According to DFT-r2SCAN, interstitial O in amorphous InGaZnO4 (at a site where it rests at charge 0 as a peroxide ion, with O bonded to In at 2.15 Å, Ga at 2.20 Å, In at 2.30 Å, and O bonded to Ga at 1.95 Å, Zn at 2.13 Å) (remark: a learned potential made the glass; not checked against measurements, and a related check on crystals missed; the RPA puts such levels lower in energy; one site in one model; includes a lasting rearrangement of the glass) has a (0/2−) CTL below the CBM of 0.61 eV.